We ran LAK on r2SCAN geometries on a Zn atom (bonded to 4 O; 3.25 Å from the defect) at an O vacancy holding one H (charge +1; as H on metal; the missing O was bonded to 1 Ga and 2 Zn; nearest metals Ga at 1.7 Å, Zn at 2.2 Å, Zn at 2.3 Å, Ga at 3.2 Å and Ga at 3.4 Å) in amorphous InGaZnO4 (remark: such values missed their lab check; a learned potential made the glass) and found that its ⁶⁷Zn quadrupolar coupling constant C_Q is 17.7 MHz.